Calculations on the reaction Mo(CO)6 → Mo(CO)5* + CO* at a full inhibitor layer of 1-octanethiol (bound by OctSH → C8H17S* + ½ H2; 5.6 per nm²) on bare TiN(100) slab (1.78 nm² cell) with optB88-vdW//r²SCAN+rVV10 (remark: not checked against measurements; from a constrained structure, not a true saddle; other bonds change too) yield a transition-state energy (relative to the separated reactants) of 8.41 eV, an activation barrier (from the adsorbed state) of 8.84 eV and a shift of the transition-state energy by the inhibitor (inhibited less uninhibited surface, each at its best site) of 9.23 eV.
With r²SCAN+rVV10, we obtain for the reaction Ru(EtCp)2 → Ru(EtCp)* + EtCp* (Ru(EtCp)2 = bis(ethylcyclopentadienyl)ruthenium) on amorphous Al2O3 with 7.2 F per nm² (1.11 nm² cell) (remark: not checked against measurements; one patch of a glass that a learned potential made; the slab has a lower form) a reaction energy (from the separated reactants to the adsorbed products) of 1.83 eV.
With r²SCAN+rVV10, we obtain for the reaction O-H* + Si(nPr)Cl3 → O-Si(nPr)Cl2* + HCl (Si(nPr)Cl3 = trichloro(propyl)silane) on amorphous HfO2 with 6.7 OH per 100 Å² of surface (1.19 nm² cell) (remark: not checked against measurements; one patch of a glass that a learned potential made; other bonds change too) a reaction energy (from the separated reactants to the adsorbed products) of -1.15 eV, a reaction energy (from the separated reactants to the separated products) of -0.85 eV and a desorption energy of the gaseous product of 0.30 eV.
With transition-state theory on optB88-vdW//r²SCAN+rVV10, we obtain for the reaction Ru(EtCp)2 → RuC14H17* + H* (Ru(EtCp)2 = bis(ethylcyclopentadienyl)ruthenium) at a full inhibitor layer of aniline (bound by aniline → C6H6N* + H*; 1.4 per nm²), less one molecule per cell, on dried a-SiO2 substrate with strained Si exposed at the surface and free OH at 1.4 groups/nm² (1.45 nm² cell, gas at 10 Pa) (remark: not checked against measurements; an unconfirmed saddle; crowded by its periodic images; one patch of a glass that a learned potential made; the slab has a lower form; with estimated vibrations) a Arrhenius activation energy of the reaction from the adsorbed state (250 °C) of 0.77 eV and a log10 of the rate constant of the reaction from the adsorbed state in s⁻¹ (250 °C) of 3.7.
With optB88-vdW//r²SCAN+rVV10, we obtain for dichlorobis(cyclopentadienyl)hafnium adsorbed on bare cubic-phase TaN(100) with a distortion (1.54 nm² cell) (remark: not checked against measurements; a structure isn't fully relaxed; its electronic state is in doubt; the ideal slab's distortion is peculiar to this cell) a molecular adsorption energy (negative if bound) of -2.44 eV.
Calculations on bis(diethylamino)silane adsorbed on a full inhibitor layer of butanethiol (bound by BuSH → C4H9S* + ½ H2; 5.7 per nm²) on clean Ru(0001) (1.57 nm² cell) with rev-vdW-DF2//r²SCAN+rVV10 (remark: not checked against measurements) yield a molecular adsorption energy (negative if bound) of -0.53 eV.
Calculations on TiI4 adsorbed on a full inhibitor layer of butanethiol (bound by BuSH → C4H9S* + ½ H2; 6.1 per nm²) on bare Cu(111) (1.48 nm² cell, gas at 10 Pa) with transition-state theory on optB88-vdW//r²SCAN+rVV10 (remark: not checked against measurements; with estimated vibrations) yield a log10 of the equilibrium fractional coverage by the intact molecule, ignoring reactions (400 °C) of -8.9.
Calculations on MoCl5 adsorbed on silicon (100)-(2×1) surface in which every dimer carries one OH group and one hydrogen atom (OH always on the same side of the row) (1.18 nm² cell, gas at 10 Pa) with transition-state theory on HSE06-D3(BJ)//r²SCAN+rVV10 (remark: not checked against measurements; a lower, reacted state exists; includes a surface proton's move) yield a log10 of the equilibrium fractional coverage by the intact molecule, ignoring reactions (250 °C) of 0.0.
Calculations on the reaction HfCp(NMe2)3 → Hf(NMe2)3* + C5H5* (HfCp(NMe2)3 = (cyclopentadienyl)tris(dimethylamido)hafnium) on clean Pt(111) (1.07 nm² cell, gas at 10 Pa) with transition-state theory on optB88-vdW//r²SCAN+rVV10 (remark: r2SCAN+rVV10 missed its lab check on sticking probabilities; a lower path may exist; crowded by its periodic images; its electronic state is in doubt; with estimated vibrations) yield a log10 of the rate constant of the reaction from the adsorbed state in s⁻¹ (250 °C) of 3.4.
Calculations on the reaction [C8H20NSi]* + HfCl4 → Cl* + [C8H20NSi]HfCl3* at a full inhibitor layer of (tert-butyl)(dimethylamino)dimethylsilane (bound by SiMe2(tBu)(NMe2) → SiC8H20N* + ½ H2; 2.0 per nm²) on clean W(110) (1.48 nm² cell) with rev-vdW-DF2//r²SCAN+rVV10 (remark: not checked against measurements) yield a reaction energy (from the separated reactants to the adsorbed products) of 0.55 eV.
With transition-state theory on HSE06-D3(BJ)//r²SCAN+rVV10, we obtain for bis(ethylcyclopentadienyl)ruthenium adsorbed on a full inhibitor layer of (3-aminopropyl)triethoxysilane (bound by APTES → SiC9H22NO3* + H*; 1.7 per nm²) on amorphous Si3N4 with 4.3 NH2 and 4.3 NH per 100 Å² of surface (1.16 nm² cell) (remark: not checked against measurements; one patch of a glass that a learned potential made; the reference layer relaxed to a lower form; the slab has a lower form; with estimated vibrations) a Arrhenius activation energy of molecular desorption (250 °C) of 0.79 eV, a log10 of the rate constant of molecular desorption in s⁻¹ (150 °C) of 8.8, a log10 of the rate constant of molecular desorption in s⁻¹ (250 °C) of 10.6 and a log10 of the rate constant of molecular desorption in s⁻¹ (350 °C) of 11.8.
With transition-state theory on rev-vdW-DF2//r²SCAN+rVV10, we obtain for the reaction PH2(tBu) → PH(tBu)* + H* (PH2(tBu) = (tert-butyl)phosphine) on Ge(100)-(2×1), with one H on each dimer atom (1.28 nm² cell, gas at 10 Pa) (remark: this method missed its lab check on sticking probabilities) a Arrhenius activation energy of the reaction from the adsorbed state (250 °C) of 0.92 eV, a log10 of the rate constant of the reaction from the adsorbed state in s⁻¹ (250 °C) of 3.0, a log10 of the reverse rate constant in s⁻¹ (250 °C) of 4.1 and a log10 of the forward rate per site in s⁻¹, ignoring the reverse reaction (250 °C) of -6.8.
Calculations on the reaction HfCp(NMe2)3 → C11H22HfN3* + H* (by C-H scission, on the surface's metal atoms; HfCp(NMe2)3 = (cyclopentadienyl)tris(dimethylamido)hafnium) on Mo(110), with half a layer of O in threefold hollows (2×1) (1.12 nm² cell) with optB88-vdW//r²SCAN+rVV10 (remark: not checked against measurements; other bonds change too) yield a reaction energy (from the separated reactants to the adsorbed products) of -2.40 eV.
With transition-state theory on optB88-vdW//r²SCAN+rVV10, we obtain for tetrakis(dimethylamido)hafnium adsorbed on a full inhibitor layer of pyridine (bound by pyridine → pyridine*; 1.9 per nm²), less one molecule per cell, on disordered RuO2 adlayer on Ru(0001) with surface OH coverage of 3.8 per nm² (model of native RuOx on Ru) (1.57 nm² cell) (remark: not checked against measurements; its electronic state is in doubt; one patch of a glass that a learned potential made; with estimated vibrations) a Arrhenius activation energy of molecular desorption (250 °C) of 2.03 eV, a log10 of the rate constant of molecular desorption in s⁻¹ (150 °C) of -2.0, a log10 of the rate constant of molecular desorption in s⁻¹ (250 °C) of 2.6 and a log10 of the rate constant of molecular desorption in s⁻¹ (350 °C) of 5.8.
Calculations on the reaction MoOCl3* + H2 → MoHCl3(OH)* on O-MoOCl3*-bearing hydroxylated monoclinic ZrO2(-111) (4.5 bridging OH per nm²), from O-H* + MoOCl4 → O-MoOCl3* + HCl (1.33 nm² cell, gas at 10 Pa) with transition-state theory on optB88-vdW//r²SCAN+rVV10 (remark: not checked against measurements; the product can fall back, so it assumes a further step that takes 1 s; with estimated vibrations) yield a log10 of the net rate per site in s⁻¹, ignoring competing reactions (150 °C) of -21.9, a log10 of the net rate per site in s⁻¹, ignoring competing reactions (250 °C) of -19.9, a log10 of the net rate per site in s⁻¹, ignoring competing reactions (350 °C) of -18.6 and a log10 of the net rate per site in s⁻¹, ignoring competing reactions (450 °C) of -17.6.
Calculations on the reaction Mo(NtBu)2(NMe2)* + H2 → MoH(NtBu)(NHtBu)(NMe2)* on wurtzite CoO(0001) with 5.7 bridging OH per nm² (a model of cobalt's native oxide), carrying the product of O-H* + Mo(NtBu)2(NMe2)2 → O-Mo(NtBu)2(NMe2)* + HNMe2 (1.40 nm² cell, gas at 10 Pa) with transition-state theory on rev-vdW-DF2//r²SCAN+rVV10 (remark: not checked against measurements; the reference surface relaxed to a lower form; this method nearly closes the oxide's gap) yield a Arrhenius activation energy of the reaction from the adsorbed state (250 °C) of 1.05 eV, a log10 of the rate constant of the reaction from the adsorbed state in s⁻¹ (250 °C) of -0.4, a log10 of the reverse rate constant in s⁻¹ (250 °C) of 3.2 and a log10 of the forward rate per site in s⁻¹, ignoring the reverse reaction (250 °C) of -7.7.
Calculations on the reaction O-H* + HfCp(NMe2)3 → O-Hf(NMe2)3* + CpH (HfCp(NMe2)3 = (cyclopentadienyl)tris(dimethylamido)hafnium) on OH-functionalized 4H-SiC(0001) with one group on each top-layer Si atom (0.98 nm² cell, gas at 10 Pa) with transition-state theory on optB88-vdW//r²SCAN+rVV10 (remark: r2SCAN+rVV10 missed its lab check on sticking probabilities; on the hexagonally stacked one of this polytype's two terraces; other bonds change too; the saddle may be that of another motion; with estimated vibrations) yield a log10 of the net rate per site in s⁻¹, ignoring competing reactions (150 °C) of -14.7, a log10 of the net rate per site in s⁻¹, ignoring competing reactions (250 °C) of -12.6, a log10 of the net rate per site in s⁻¹, ignoring competing reactions (350 °C) of -11.2 and a log10 of the net rate per site in s⁻¹, ignoring competing reactions (450 °C) of -10.1.